Calculated properties

With PET-MAD-S 1.6 (machine-learned potential), we obtain for CuAsO4 (I-4) an elastic tensor component C44 of 28.45 GPa, a Hill-averaged Poisson ratio of 0.225, an aggregate compressional wave velocity V_P of 4.413 km s⁻¹, a transverse sound velocity v_t of the polycrystalline aggregate of 2.630 km s⁻¹ and a θ_D^el of 368.4 K.